Simulation summary

crystal  space group  case  functional  remark  result  expt.
PdPtPI  P3m1  -  GGA-PBE  -  electronic density of states near the Fermi level (within about 0.2 eV) 0.832 states/eV per atom  -
ordered Sn0.375Ge0.625  Cm  +6.75% shear strain between [010] and [100]  LAK  -  electronic density of states near the Fermi level (within about 0.2 eV) 0.093 states/eV per atom  -
Ca  Im-3m  -  PBE+D3(BJ)+SOC  -  electronic density of states near the Fermi level (within about 0.2 eV) 1.595 states/eV per atom; average electron speed at the Fermi level 3.238 10⁵ m/s  -
PtPdSn8 intermetallic  C222  +1% uniaxial strain along [100]  GGA-PBE  -  electronic density of states near the Fermi level (within about 0.2 eV) 0.354 states/eV per atom; elastic strain energy 0.596 meV/atom; applied uniaxial stress (σ > 0 for tension) 0.829 GPa  -
ZnSnN2  P-6m2  -  rVV10  -  electronic density of states near the Fermi level (within about 0.2 eV) 0.281 states/eV per atom; average electron speed at the Fermi level 2.909 10⁵ m/s  -
strontium hafnium ruthenium oxide Sr2HfRuO6  I4/m  +0.8% uniaxial strain along [100]  RPBE  -  electronic density of states near the Fermi level (within about 0.2 eV) 0.292 states/eV per atom; spin polarisation near the Fermi level -99.41 %; maximum spin magnetic moment on a single atom 1.376 μ_B; elastic strain energy 0.499 meV/atom; applied uniaxial stress (σ > 0 for tension) 1.498 GPa  -
HfWCN  P3m1  -  rSCAN  -  electronic density of states near the Fermi level (within about 0.2 eV) 0.367 states/eV per atom; average electron speed at the Fermi level 3.630 10⁵ m/s  -
Ir6GeAs  R-3m  -  GGA-PBEsol  -  electronic density of states near the Fermi level (within about 0.2 eV) 0.811 states/eV per atom  -
iridium palladium nickel silicide IrPdNi2Si4  Pm  +2% biaxial strain in the (010) plane  SCAN  -  electronic density of states near the Fermi level (within about 0.2 eV) 0.272 states/eV per atom  -
face-centered cubic palladium  -  -  GGA-PBEsol  -  electronic density of states near the Fermi level (within about 0.2 eV) 2.148 states/eV per atom; average electron speed at the Fermi level 2.949 10⁵ m/s; polycrystalline shear modulus in the Voigt-Reuss-Hill approximation 53.58 GPa; VRH Young's modulus 148.0 GPa; C11 248.3 GPa; C12 187.4 GPa  shear modulus 48 GPa (polycrystal, 298 K), Young's modulus 121 GPa (isotropic mean value), C11 227.1 GPa (fcc, 298 K), C12 176.1 GPa (0 K, adiabatic)
ZrTiH2  Pmmm  -  AM05  -  electronic density of states near the Fermi level (within about 0.2 eV) 0.567 states/eV per atom; average electron speed at the Fermi level 2.915 10⁵ m/s  -
VGa3 intermetallic  Pm-3n  at 15 GPa  GGA-PBE  not the ground state  electronic density of states near the Fermi level (within about 0.2 eV) 0.810 states/eV per atom; spin polarisation near the Fermi level 61.12 %; maximum spin magnetic moment on a single atom 0.411 μ_B  -